Computed values

Au2CdGeS4 (space group Pmn21), -1.6% biaxial strain in the (100) plane
functional: PBEsol
electron effective mass: 0.51 m₀

Ca4Mn3Zn (space group Pmm2, #25), at 1.5 GPa
functional: LDA
density of states N(E) averaged over approximately E_F ± 0.2 eV: 1.136 states/eV per atom
spin polarisation in the vicinity of the Fermi level: -47.48 %
maximum local spin moment: 3.687 Bohr magnetons

AlInSe2Te (space group Cm, #8)
functional: TASK
computed minimum direct energy gap: 1.259 eV

B2MoO6Sn (space group R-3, #148)
functional: r2SCAN
formation energy: -2.09 eV per atom

Sr2LuRuO6 (space group P4/mmm)
functional: PBEsol
remark: not the ground state; doubtful
spin polarisation in the vicinity of the Fermi level: 47.90 %

Ge3S4Te2 (space group P3m1, #156)
functional: HSE06+D3(BJ)
density of states N(E) averaged over approximately E_F ± 0.2 eV: 0.364 states/eV per atom

Ir2Ti (space group I41/amd, #141), using the TiCo2 cell parameters
functional: PBEsol
density of states N(E) averaged over approximately E_F ± 0.4 eV: 0.478 states/eV per atom

AlGa5N6 (space group Pmm2, #25)
functional: PBEsol
Hill shear modulus: 108.4 GPa
Young's modulus E in the Hill approximation: 273.3 GPa
ν_H: 0.261
empirical-model Hv: 16.37 GPa
polycrystalline longitudinal sound velocity: 7.683 km s⁻¹